| compound | symmetry | theory | remark | formation energy [eV atom⁻¹] |
|---|---|---|---|---|
| LiPbIrH6 | F-43m | DFT-r2SCAN | - | -0.2 |
| Ta<sub>3</sub>W<sub>2</sub>Ru | Cmm2, #35 | MACE-MPA-0 (machine-learned potential) | - | -0.1 |
| Hf2Zr2CN3 | Pmmm | PET-MAD-S 1.6 (machine-learned potential) | - | -1.8 |
| ZrSn3Te8 | P2/m | rev-vdW-DF2 | doubtful: it includes the strain energy of another functional's geometry | -0.3 |
| CdAl<sub>2</sub>SeTe<sub>3</sub> | P1, #1 | DFT-PBEsol | - | -0.5 |
| SrCuGe | I41md | r2SCAN+SOC | - | -0.5 |
| ordered Ag<sub>2</sub>Te<sub>0.5</sub>Se<sub>0.5</sub> | P4mm, #99 | HSE06+D3(BJ) | doubtful: it includes the strain energy of another functional's geometry | 0.0 |
| ordered Zn<sub>0.25</sub>Hg<sub>0.75</sub>Te | R3m, #160 | BEEF-vdW | - | -0.1 |
| Sc<sub>4</sub>MgAg | P4/mmm, #123 | DFT-r2SCAN | - | -0.1 |
| ScGa<sub>2</sub> | P6/mmm, #191 | BEEF-vdW | - | -0.5 |
| ordered SiSe<sub>1.5</sub>S<sub>0.5</sub> | Fmm2, #42 | DFT-PBEsol | - | 0.1 |
| W<sub>2</sub>GaC | R3m, #160 | SevenNet-0 (machine-learned potential) | - | -0.1 |
| In<sub>2</sub>GaAlP<sub>4</sub> | P-4m2, #115 | DFT-r2SCAN | - | -0.5 |
| PtCo3Si4 | R3 | DFT (LDA) | doubtful: it includes the strain energy of another functional's geometry | -0.6 |
| Pt2SeS | Fmmm | DFT-PBEsol | - | -0.3 |
| LaTi2TaO8 | I-4m2 | DFT-r2SCAN | - | -3.2 |
| Mg<sub>2</sub>SiGeP<sub>4</sub> | I-4, #82 | DFT-r2SCAN | - | -0.5 |
| Mg2NbN3 | Cmcm | DFT-PBEsol | - | -1.1 |
| ZrIrNiSi<sub>2</sub> | I-4m2, #119 | WC | doubtful: it includes the strain energy of another functional's geometry | -0.9 |
| ordered Pb<sub>2</sub>Ge<sub>1.5</sub>Si<sub>1.5</sub> | Imm2, #44 | DFT-PBEsol | - | 0.3 |
| Zr2NbVN4 | P3m1 | DFT-HSE06 | doubtful: it includes the strain energy of another functional's geometry | -1.4 |
| CaAuF<sub>5</sub> | P-1, #2 | SevenNet-l3i5 (machine-learned potential) | - | -2.3 |
| CrSn2 | I4/mmm | LAK | - | 0.8 |
| Ba2SnS4 | Ama2 | BEEF-vdW | - | -1.6 |
| cesium trichlorostannate (CsSnCl<sub>3</sub>) | I4/mcm, #140 | DFT-r2SCAN | - | -1.6 |
| Ba2ReH7 | Cm | RPA@r2SCAN | doubtful: it includes the strain energy of another functional's geometry | -0.4 |
| TiV<sub>2</sub>TaSi<sub>4</sub> | Pmm2, #25 | DFT (LDA) | doubtful: it includes the strain energy of another functional's geometry | -0.4 |
| In<sub>5</sub>NAs<sub>4</sub> | R3m, #160 | DFT (LDA) | - | -0.1 |
| Cu5Sn | R32 | optB88-vdW | doubtful: it includes the strain energy of another functional's geometry | 0.1 |
| FeSi-type RhSn | - | DFT-HSE06 | - | -0.7 |
| Pd<sub>2</sub>S<sub>2</sub>IBr<sub>3</sub> | Pm, #6 | rVV10 | - | -0.4 |
| In<sub>3</sub>GaAs<sub>3</sub>Sb | Pm, #6 | WC | doubtful: it includes the strain energy of another functional's geometry | -0.2 |